Q: What does a fit to the RPA's screening (on r2SCAN's bands) give for RbAs4O6I (P6/mmm, hexagonal)?
A: The screening parameter is 1.26 Å⁻¹.

Q: What does GGA-PBE give for a (1 0 0)-oriented L10 ZnPt surface?
A: The surface energy σ is 1.56 J m⁻².

Q: What does r2SCAN+rVV10 give for a (0 1 0)-oriented CeP2 surface (P2_1/c, monoclinic)?
A: The workfunction is 3.69 eV.

Q: What does effective-mass theory with HSE06 parameters and dopant level give for GaAs (dopant: Ge, doping level: 2×10¹³/cm³, strain: +0.4%)?
A: The Eb is 27.9 meV and the root mean square (RMS) radius is 3.48 nm.

Task: estimate the r²SCAN result for SnNi2Dy2 (Immm, orthorhombic).
Answer: heat of formation -0.61 eV per atom

Q: What does HSE give for KZnSb (P-6m2)?
A: The calculated smallest direct gap is 1.40 eV.

Q: What does r2SCAN+rVV10 give for PaTh2O5Te (P4/nmm, tetragonal)?
A: The calculated band gap is 0.00 eV.

Task: estimate the r2SCAN+rVV10 result for the (211) surface of Ba2PdBi (Fm-3m).
Answer: surface energy σ 0.47 J m⁻²

Task: estimate the GGA-PBEsol result for diamond (111) with mixed Cl/F/H termination (1/3 ML each) under +2% strain.
Answer: E_grafting 0.816 eV per site

Q: What does r²SCAN give for NiPrGe (P4/nmm, tetragonal)?
A: The volume is 20.3 A^3/atom.

Task: estimate the r²SCAN result for a (0 1 0)-oriented Ni12Mo5Li2 surface (Immm, orthorhombic) (spin-paired calculation).
Answer: workfunction 3.33 eV

Task: estimate the r2SCAN+rVV10 result for SrBNCl2 (P-3m1, trigonal).
Answer: volume 21.1 A^3/atom

Q: What does HSE (33% exact exchange) defect energies with mass action give for CuI, doped with 10^15 cm⁻³ Zn, grown at 225 °C with anion share 0.85 and 10^−3 bar of hydrogen, annealed at 200 °C (remark: hydrogen from H2 or its compound with the anion, whichever gives it the lower chemical potential; an upper limit)?
A: The log10 of the compensating charge concentration in cm⁻³ is 12.

Q: What does GGA-PBEsol give for Ni2MnMg2 (I4/mmm, tetragonal) (remark: the magnetic order is undecided)?
A: The net spin moment is 0.00 Bohr magnetons per atom.

Task: estimate the r²SCAN result for KBaScGe2O7 (P-1).
Answer: heat of formation -2.58 eV per atom

Q: What does r²SCAN give for Ba2NaH5 (Cccm, orthorhombic)?
A: The mass density is 3.76 g/cm^3, the E_hull (compound itself excluded from the hull) is 8 meV per atom and the cohesion energy is 2.65 eV per atom.

Q: What does r²SCAN give for a (0 1 0)-oriented TbBS3 surface (Pna2_1, orthorhombic)?
A: The surface energy σ is 0.56 J m⁻².

Task: estimate the r²SCAN result for LiAlTiO4 (Imma).
Answer: volume 9.8 A^3/atom

Task: estimate the vdW-DF3-opt2 result for TlAs4O6Br (P6/mmm, hexagonal).
Answer: net spin moment 0.00 Bohr magnetons per atom

Q: What does r²SCAN give for Sn2Pd (Fm-3m, cubic)?
A: The net spin moment is 0.00 Bohr magnetons per atom.

Task: estimate the VASP (PBEsol) result for Ga-doped (10^20.11 cm⁻³) GeSi with x_Si = 5% and a growth temperature of 550 °C (remark: an upper limit).
Answer: log10 of the compensating charge concentration in cm⁻³ 12

Q: What does r²SCAN give for Cr2BaTl2O8 (R-3m, rhombohedral)?
A: The heat of formation is -2.03 eV per atom.

Q: What does r²SCAN give for Ga3Ni12Mo2Sr2 (R3m, rhombohedral)?
A: The volume is 13.8 A^3/atom.

Q: What does r²SCAN give for Ga2Nb2Ti3C4 (R-3m, rhombohedral) (spin-paired calculation)?
A: The heat of formation is -0.76 eV per atom.